DFT results

Task: estimate the MACE-MPA-0 (machine-learned potential) result for MgHfO3 (R-3).
Answer: shear modulus (Hill average) 73.59 GPa, Young's modulus (Hill average) 188.5 GPa, elastic constant C11 276.0 GPa, elastic constant C12 114.4 GPa, elastic constant C13 76.84 GPa and elastic constant C33 218.5 GPa

Q: What does PET-OMat-S (machine-learned potential) give for BaAgFeAs2 (F222)?
A: The shear modulus (Hill average) is 20.15 GPa, the Young's modulus (Hill average) is 52.48 GPa, the Poisson's ratio (Hill average) is 0.302, the longitudinal speed of sound in a polycrystal is 3.323 km/s, the transverse speed of sound in a polycrystal is 1.770 km/s and the elastic Debye temperature is 206.2 K.

Q: What does SevenNet-l3i5 (machine-learned potential) give for TiH2 (I4/mmm) (on the lattice of ZrH2)?
A: The shear modulus (Hill average) is 31.09 GPa, the Young's modulus (Hill average) is 78.95 GPa, the elastic constant C11 is 111.3 GPa, the elastic constant C12 is 56.43 GPa, the elastic constant C13 is 29.36 GPa and the elastic constant C33 is 78.61 GPa.

Task: estimate the PET-OMAD-S (machine-learned potential) result for wurtzite GaSb (P63mc).
Answer: shear modulus (Hill average) 26.39 GPa, Young's modulus (Hill average) 66.85 GPa, elastic constant C11 85.11 GPa, elastic constant C12 34.04 GPa, elastic constant C13 22.77 GPa and elastic constant C33 99.86 GPa
In the lab, GaSb (sphalerite, F-43m) shows a Young's modulus of 76 GPa. In the lab, GaSb (zincblende, F-43m) shows a shear modulus of 35.4 GPa (isotropic polycrystal average).

Q: What does DFT-PBEsol give for GeSi3 (P-4m2)?
A: The shear modulus (Hill average) is 59.32 GPa, the Young's modulus (Hill average) is 145.2 GPa, the elastic constant C11 is 175.0 GPa, the elastic constant C12 is 30.75 GPa and the elastic constant C13 is 57.68 GPa.

Q: What does GFN1-xTB (tight binding) give for SiGe (R-3m)?
A: The shear modulus (Hill average) is 39.08 GPa, the Young's modulus (Hill average) is 100.2 GPa, the elastic constant C11 is 134.8 GPa, the elastic constant C12 is 50.29 GPa, the elastic constant C13 is 44.35 GPa and the elastic constant C33 is 139.7 GPa.

Task: estimate the PET-OMat-S (machine-learned potential) result for Sc2AlGa2N5 (R3m).
Answer: shear modulus (Hill average) 106.4 GPa, Young's modulus (Hill average) 271.1 GPa, elastic constant C11 399.3 GPa, elastic constant C12 120.8 GPa, elastic constant C13 82.83 GPa and elastic constant C33 426.9 GPa

Task: estimate the SevenNet-0 (machine-learned potential) result for HfGeSi2O8 (Immm).
Answer: shear modulus (Hill average) 125.3 GPa, Young's modulus (Hill average) 322.8 GPa, Poisson's ratio (Hill average) 0.288, longitudinal speed of sound in a polycrystal 8.216 km/s, transverse speed of sound in a polycrystal 4.482 km/s and elastic Debye temperature 698.9 K